First-principles data

| Crystal | Symmetry | System | Theory | Remark | Result | experiment |
|---|---|---|---|---|---|---|
| Cd₆SeTe₅ | R3, rhombohedral | - | Stillinger-Weber (force field) | - | bulk modulus 44 GPa | - |
| half-Heusler LiCdAs | F-43m | - | PET-OMAD-S (machine-learned potential) | - | bulk modulus 48 GPa | - |
| BeCu₂SnTe₄ | I-4, tetragonal | -0.8% axial strain in the [100] direction | HISS | - | theoretical band gap E_g 1.24 eV | - |
| In₄S₃SeTe₂ | R3m, rhombohedral | - | r²SCAN+D3(BJ) | - | min. optical phonon freq. at Γ (imag. as negative) -103.0 cm⁻¹ | - |
| Ba₂La₂AgAuSe₂Te₄ | Amm2, orthorhombic | - | GGA-PBEsol | - | theoretical lowest direct band-gap energy E_dir 1.169 eV | - |
| Fr2KBiH2F4 | I4/mmm | - | HSE | - | theoretical lowest direct band-gap energy E_dir 3.414 eV; directional harmonic mean hole mass ⟨1/m_h*⟩⁻¹ 1.015 m₀ | - |
| 10H-ZnS | P6₃mc, hexagonal | biaxial ε_∥ = -0.8%, (0001) plane | r²SCAN | - | min. optical phonon freq. at Γ (imag. as negative) 27.70 cm⁻¹; average high-frequency dielectric constant 5.426; directionally averaged long-wavelength refractive index 2.329; n_e − n_o 0.018 | unstrained ZnS (phase not stated): electronic permittivity = 5.13; unstrained ZnS (wurtzite, P63mc): size of the birefringence = 0.004 (single crystal, at 1400 nm); unstrained ZnS (zincblende, F-43m): refractive index = 2.37 (average index) |
| GeSi₄C₄Sn | I-4, tetragonal | - | GGA-PBEsol | without LO-TO splitting | highest optical phonon frequency at Γ 760 cm⁻¹ | - |
| CaCdSn₂O₆ | Imm2, orthorhombic | - | r²SCAN | - | electron effective mass m* 0.26 m₀ | - |
| WAlN2 | P3m1 | - | HSE | - | Θ_D (elastic) 529.7 K | - |
| Sr₂SI₂ | R-3m, rhombohedral | - | HSE06+D3 | without LO-TO splitting | highest optical phonon frequency at Γ 221 cm⁻¹ | - |
| Rb2HfCl6 | R-3 | - | BLYP | - | theoretical lowest direct band-gap energy E_dir 4.097 eV | - |
| Pt₂CdAl | P4/mmm, tetragonal | constrained to the Pt₂CdZn lattice | MN15-L | - | density of states within about 0.2 eV of the Fermi energy 0.356 states/eV per atom; average Fermi velocity 6.927 10⁵ m/s | - |
| La3ScS6 | P3m1 | - | HSE | - | E_f -2.21 eV/atom | - |
| SnPb₃Ge₄ | P3m1, trigonal | - | DFT-LDA | - | E_f 0.23 eV/atom | - |
| ScBr3 | R-3 | - | PET-OMAD-S+D3(BJ) (machine-learned potential) | - | V/N 27.5 Å3/atom | - |
| RhAl₂ | Cmcm, orthorhombic | - | HSE12s | - | theoretical band gap E_g 0.00 eV | - |
| CdAl₄P₄Te | R3m, rhombohedral | constrained to the CdAl₄P₄Se lattice | HSE | - | theoretical band gap E_g 0.74 eV | - |
| zinc-blende SiGe | - | biaxial ε_∥ = +1%, (111) plane | DFT-LDA | - | V/N 21.6 Å3/atom | - |
| RbNaCdF₆ | P312, trigonal | under +1.5% shear between [11-20] and [0001] | r²SCAN | doubtful: two programs disagree under PBEsol | distance from fluorine to the closest atom in its first coordination shell 2.052 Å | - |
| TaTe₄ | P4/mcc, tetragonal | under +1.12% shear between [110] and [001] | DFT-LDA | - | strain energy 0.113 meV/atom; shear component of the stress tensor 0.108 GPa | - |
| Ag₂CuAl | Pmmm, orthorhombic | - | DFT-LDA | - | density of states within about 0.2 eV of the Fermi energy 0.265 states/eV per atom; average Fermi velocity 11.43 10⁵ m/s | - |
| MgAlGaO₄ | Imma, orthorhombic | - | HSE | - | theoretical band gap E_g 5.30 eV | - |
| FeC2N2S2 | C2/m | -1.5% uniaxial strain along [100] | PBEsol+DMFT | not the ground state | max. long-lived d moment (PM state) 3.756 Bohr magnetons; largest instantaneous d-shell magnetic moment 3.800 Bohr magnetons | - |